DFT results

formula  space group  system  functional  remark  calculated minimum direct energy gap [eV]  expt.
lead lanthanum niobium oxide (Pb₂LaNbO₆)  Pmm2, orthorhombic  -  PBE  -  2.018  -
ScInH2F2  R3m  on the lattice of ScAuH2F2  vdW-DF-cx  -  0.963  -
tantalum niobium vanadium oxide (TaNb₂VO₁₀)  Pm, monoclinic  -2% uniaxial strain along [010]  HSEsol  -  3.307  -
rutile titanium dioxide  P4₂/mnm, tetragonal  -  rev-vdW-DF2  -  1.774  smallest direct gap = 3.2 eV (rutile)
magnesium oxide  Fm3̄m, cubic  -  B3LYP  -  7.036  band gap = 7.5 eV (rocksalt, approximate value)
GaN₂Sb  P3m1, trigonal  -  SCAN  doubtful: the gap is so narrow that the bands may be crossed or inverted  0.558  -
Li2S3  Cmc21  -  HSE06@PBE  -  3.027  -
ordered Ge₀.₂₅Si₀.₇₅O₂  C2/m, monoclinic  +2% uniaxial strain along [001]  HSE06@PBE  -  6.166  -
lithium silver niobium oxide (LiAgNb₂O₆)  R3, rhombohedral  -  HSE06@PBE  -  4.587  -
HfZr3O8  C222  +1.5% biaxial strain in the (100) plane  r2SCAN  -  4.765  -
ordered Ga₀.₈₇₅Al₀.₁₂₅P  P3m1, trigonal  -  HSE06@PBE  -  2.232  -
cubic tungsten(VI) oxide  -  -  GW (G₀W₀@PBE)  -  2.229  WO3 (P21/c): smallest direct gap = 3.5 eV (direct optical gap, photoelectrochemical)
calcium strontium tin oxide (CaSrSn₂O₆)  Pmm2, orthorhombic  -  PBE0+D3(BJ)  -  4.193  -
N₄O₄Ta₃V  Cm, monoclinic  +1.5% uniaxial strain along [010]  PBEsol  -  1.346  -
tetragonal thallium indium ditelluride  I4/mcm, tetragonal  -  HSE06  -  1.203  -
calcium lead tin oxide (CaPbSn₂O₆)  P4/mmm, tetragonal  at 20 GPa  PBEsol  -  3.592  -